Simulation summary

| compound | space group | case | functional | surface energy σ [J m-2] |
|---|---|---|---|---|
| CuAl3Sb2Te2 | Pmc21 | (010) surface | r2SCAN meta-GGA | 0.17 |
| Bi2SeS2 (301) surface | Pnma, orthorhombic | - | r²SCAN+rVV10 | 0.38 |
| ScCoTe (100) surface | F-43m, cubic | no spin | DFT (PBEsol) | 1.57 |
| ordered Cd0.5Zn0.5O (130) surface | Pmn2_1, orthorhombic | - | r2SCAN meta-GGA | 0.99 |
| Bi3BaO4SeI (001) surface | C2/m, monoclinic | - | r2SCAN meta-GGA | 0.25 |
| Ti3CN (0001) surface | R3m, rhombohedral | - | DFT (PBEsol) | 2.14 |
| zircon-type CrTbO4 (100) surface | - | - | r²SCAN+rVV10 | 0.75 |
| Cs2Ge2Te5 (11-1) surface | C2/c, monoclinic | - | r²SCAN+rVV10 | 0.22 |
| CuC2H6SeCl (10-1) surface | P2_1/c, monoclinic | - | r²SCAN+rVV10 | 0.23 |
| CuLi2Sb (201) surface | P4/nmm, tetragonal | - | r2SCAN meta-GGA | 0.53 |
| TiBa3O5 (100) surface | Amm2, orthorhombic | - | r2SCAN meta-GGA | 0.46 |
| ordered In0.25Ga0.25Al0.5Sb (102) surface | P-42m, tetragonal | - | r²SCAN+rVV10 | 0.80 |
| hexagonal NbSi2 (11-20) surface | - | - | DFT (PBEsol) | 2.37 |
| TlCs3Sb2 (10-1) surface | C2/m, monoclinic | - | r2SCAN meta-GGA | 0.12 |
| LiNb6Ir | Pm-3 | (321) surface | r2SCAN meta-GGA | 2.46 |
| Ra2TiSnO6 | Fm-3m | (311) surface | r2SCAN meta-GGA | 1.34 |